initially clean bixbyite Y2O3(111) after adsorption of 3.1 HF/nm², 1.94 nm² cell | r²SCAN+rVV10 (remark: from a provisional projection) | initial mean ICOHP of intact O–Y backbonds, surface O later bonded to 1 added H: -4.45 eV | final-state average ICOHP of the unbroken back bonds to Y of surface O atoms having 1 added H neighbours: -2.50 eV
cubic ruthenium monosilicide (RuSi) (Pm-3m, #221), randomly located oxygen interstitial defects (O_i), 6.1 per 100 lattice sites | DFT (PBEsol) | atomic RMSD from ideal lattice sites: 0.24 Å | largest principal strain against the perfect crystal at equal volume (in any cell, uncertain by up to 2 points): 2.4 % | mean coordination number (CN) of an interstitial with Si atoms: 2 | mean coordination number (CN) of an interstitial with Ru atoms: 2.1
gaseous Ta(NtBu)Br3, name: tribromo(tert-butylimido)tantalum | ωB97M-V//ωB97X-D3(BJ) | cation relaxation energy (E_relaxed − E_neutral geometry): -0.44 eV | change in anion energy upon geometry optimization from the neutral structure: -0.41 eV
a-InGaZnO4 model prepared by cooling at 270 K/ps, In atom (bonded to 6 O; 2.37 Å from the defect) at an O vacancy (charge 0; the missing O was bonded to 1 In, 1 Ga and 2 Zn; nearest metals Zn at 1.7 Å, Zn at 1.7 Å, Ga at 1.7 Å, In at 2.4 Å and In at 3.4 Å) | LAK on r²SCAN geometries (remark: such values missed their lab check, which had only other elements; a learned potential made the glass; includes a lasting rearrangement of the glass) | indium-115 quadrupolar coupling C_Q: -250 MHz
unsupported 5-cation-layer ZrO2 (-111) slab cleaved from the monoclinic P21/c phase, with 1 HCl taken up on each face per 44 Å² cell | r²SCAN+rVV10 (remark: not checked against measurements) | expansion (+) or contraction (−) of the 1–2 cation layer spacing relative to bulk (numbering starts at the outermost layer, both faces averaged): -0.6 % | expansion (+) or contraction (−) of the 2–3 cation layer spacing relative to bulk (numbering starts at the outermost layer, both faces averaged): 0.1 %
gaseous ZrCl2 | PBE0-D3(BJ) (remark: a ground state's spin is unsure) | energy of the BS singlet above the triplet: 16.4 kJ/mol
solid Ge2H6S (SMILES [GeH3][S][GeH3]), molecular crystal, space group Pbcn, 8 formula units per primitive cell, hypothetical packing copied from the Si analogue | rev-vdW-DF2 (remark: this method missed its lab check on differences between like compounds; probably too high, as the crystal has no thermal expansion or disorder) | sublimation entropy ΔS_sub at 298 K and 1 bar: 178 J/(mol K)
the gas-phase reaction CH3CH2CH2CH3 → 2 C2H5 | a collision-limit estimate on CCSD(T)//PBE0-D3(BJ) with Lindemann falloff (remark: not checked against measurements) | log10 of an upper bound on the rate constant in s⁻¹ at 300 °C, in 100 Pa of N2: -12.6
pair of neutral Be and As atoms in vacuum, lowest electronic state found, classical scattering by the repulsive part of the potential, by centre-of-mass energy | scalar-relativistic r²SCAN (remark: not checked against measurements) | momentum transfer cross-section σmt at a collision energy of 100 eV: 1.97 Å² | momentum transfer cross-section σmt at a collision energy of 300 eV: 1.03 Å² | momentum transfer cross-section σmt at a collision energy of 1000 eV: 0.440 Å² | momentum transfer cross-section σmt at a collision energy of 3000 eV: 0.169 Å²
a-InGaZnO (In:Ga:Zn = 1:1:2), Zn atom (bonded to 4 O; 3.19 Å from the defect) at interstitial H (charge -1; as H on metal; nearest metals Zn at 1.7 Å, In at 1.9 Å, Zn at 2.3 Å, Zn at 2.9 Å and Ga at 3.1 Å) | LAK on r²SCAN geometries (remark: such values missed their lab check; a learned potential made the glass; usually not the lowest form at this charge; includes a lasting rearrangement of the glass) | nuclear quadrupole coupling constant C_Q of ⁶⁷Zn: 26.1 MHz
unsupported 2-cation-layer (001) slab cleaved from ferroelectric o-Hf0.5Zr0.5O2 (Pca21), polar axis c, Hf and Zr in alternate planes, with 2 H2O taken up on each face per 26 Å² cell | HSE06 on r²SCAN+rVV10 geometries (remark: not checked against measurements) | polymorph energy of the bulk from which the slab was cut, measured from the monoclinic (P21/c) bulk: 67.1 meV per cation
gaseous AlCl3⁻, doublet, anion of: aluminium trichloride | ωB97X-D3(BJ) | net Hirshfeld charge on the Al atom: 0.10 e | Hirshfeld charge per Cl atom: -0.36 e | Hirshfeld spin population on the Al atom: 0.76 | Hirshfeld spin population per Cl atom: 0.08